[HSE06 with spin-orbit coupling where it matters, at 300 K] chrysoberyl (beryllium aluminium oxide): n-type DOS effective mass m_d* at the HSE06 level = 0.43 m_e
[HSE06 with spin-orbit coupling where it matters, at 300 K] SnMgCu2Te4 in I-42m, carriers: electrons: n-type DOS effective mass m_d* at the HSE06 level = 0.19 m_e
[HSE06 with spin-orbit coupling where it matters, at 300 K] Al2Ga4O9 in P-3c1: n-type DOS effective mass m_d* at the HSE06 level = 0.31 m_e
[HSE06 with spin-orbit coupling where it matters, at 300 K] Ga3O3(PO4) in R3m: n-type DOS effective mass m_d* at the HSE06 level = 0.36 m_e
[HSE06 with spin-orbit coupling where it matters, at 300 K] Ti6PrSb7O24 in P1 (remark: without spin-orbit coupling): n-type DOS effective mass m_d* at the HSE06 level = 2.66 m_e
[HSE06 with spin-orbit coupling where it matters, at 300 K] PaPrO4 in I41/amd (remark: without spin-orbit coupling): n-type DOS effective mass m_d* at the HSE06 level = 5.34 m_e
[HSE06 with spin-orbit coupling where it matters, at 300 K] Ti3PbO7 in P21/m: n-type DOS effective mass m_d* at the HSE06 level = 4.81 m_e
[HSE06 with spin-orbit coupling where it matters, at 300 K] diopside-type MgCaGe2O6: n-type DOS effective mass m_d* at the HSE06 level = 0.40 m_e
[HSE06 with spin-orbit coupling where it matters, at 300 K] Sr3Zr2O7 in I4/mmm: n-type DOS effective mass m_d* at the HSE06 level = 1.02 m_e
[HSE06 with spin-orbit coupling where it matters, at 300 K] SnTi3O8 in Immm: n-type DOS effective mass m_d* at the HSE06 level = 1.26 m_e
[HSE06 with spin-orbit coupling where it matters, at 300 K] AlBi3O6 in Cmc21: n-type DOS effective mass m_d* at the HSE06 level = 1.65 m_e
[HSE06 with spin-orbit coupling where it matters, at 300 K] wurtzite-derived Zn2PN3: n-type DOS effective mass m_d* at the HSE06 level = 0.34 m_e
[HSE06 with spin-orbit coupling where it matters, at 300 K] PdPr2BaO5 in P4/mbm (remark: without spin-orbit coupling): n-type DOS effective mass m_d* at the HSE06 level = 7.27 m_e
[HSE06 with spin-orbit coupling where it matters, at 300 K] CaPt3O6 in Cmmm: n-type DOS effective mass m_d* at the HSE06 level = 2.49 m_e
[HSE06 with spin-orbit coupling where it matters, at 300 K] In2MgN2 in R-3m, carriers: electrons: n-type DOS effective mass m_d* at the HSE06 level = 0.12 m_e
[HSE06 with spin-orbit coupling where it matters, at 300 K] LiNbO3-type magnesium metastannate: n-type DOS effective mass m_d* at the HSE06 level = 0.32 m_e
[HSE06 with spin-orbit coupling where it matters, at 300 K] ordered Sn0.25Ge0.75O2 in Immm: n-type DOS effective mass m_d* at the HSE06 level = 0.26 m_e
[HSE06 with spin-orbit coupling where it matters, at 300 K] MgZnSnO4 in P4322, carriers: electrons: n-type DOS effective mass m_d* at the HSE06 level = 0.30 m_e
[HSE06 with spin-orbit coupling where it matters, at 300 K] double perovskite barium indium tantalate: n-type DOS effective mass m_d* at the HSE06 level = 5.73 m_e
[HSE06 with spin-orbit coupling where it matters, at 300 K] Mg2BaO3 in Immm: n-type DOS effective mass m_d* at the HSE06 level = 0.58 m_e
[HSE06 with spin-orbit coupling where it matters, at 300 K] LiNbO3-type zinc metatitanate in R3c: n-type DOS effective mass m_d* at the HSE06 level = 9.82 m_e
[HSE06 with spin-orbit coupling where it matters, at 300 K] Cd2BaO3 in Pmmn: n-type DOS effective mass m_d* at the HSE06 level = 0.29 m_e
[HSE06 with spin-orbit coupling where it matters, at 300 K] GaHo3O6 in Cmc21 (remark: without spin-orbit coupling): n-type DOS effective mass m_d* at the HSE06 level = 0.43 m_e
[HSE06 with spin-orbit coupling where it matters, at 300 K] In2O3 (diindium trioxide) in Pnma: n-type DOS effective mass m_d* at the HSE06 level = 0.17 m_e
[HSE06 with spin-orbit coupling where it matters, at 300 K] PbZrO3 (lead(II) zirconate) in Amm2: n-type DOS effective mass m_d* at the HSE06 level = 0.67 m_e
[HSE06 with spin-orbit coupling where it matters, at 300 K] ZnCa5O6 in C2/m: n-type DOS effective mass m_d* at the HSE06 level = 0.41 m_e
[HSE06 with spin-orbit coupling where it matters, at 300 K] ZnAl2Te4 in I-4, carriers: electrons: n-type DOS effective mass m_d* at the HSE06 level = 0.66 m_e
[HSE06 with spin-orbit coupling where it matters, at 300 K] In3TaO7 in P-1: n-type DOS effective mass m_d* at the HSE06 level = 0.31 m_e
[HSE06 with spin-orbit coupling where it matters, at 300 K] CaTaO2N in Pmc21: n-type DOS effective mass m_d* at the HSE06 level = 0.76 m_e
[HSE06 with spin-orbit coupling where it matters, at 300 K] wolframite indium orthotantalate in P2/c: n-type DOS effective mass m_d* at the HSE06 level = 1.88 m_e
[HSE06 with spin-orbit coupling where it matters, at 300 K] AuBaO2 in C2/m: n-type DOS effective mass m_d* at the HSE06 level = 2.71 m_e
[HSE06 with spin-orbit coupling where it matters, at 300 K] In2Ca2O5 in Pnma: n-type DOS effective mass m_d* at the HSE06 level = 0.37 m_e